Ta2Nb2CN3 (space group #156) / PBEsol (remark: doubtful: the cell and its end members may not have kept one structure) / E_mix (ref. TaNbN2 and TaNbC2, both P-6m2): -24.64 meV/atom
Ta2Nb2C3N (space group P3m1) / PET-OMat-S (machine-learned potential) (remark: doubtful: the cell and its end members may not have kept one structure) / E_mix (ref. TaNbN2 and TaNbC2, both P-6m2): -17.39 meV/atom
TaNbCN (space group #156) / TPSS (remark: doubtful: it includes the strain energy of another functional's geometry) / E_mix (ref. TaNbN2 and TaNbC2, both P-6m2): -31.33 meV/atom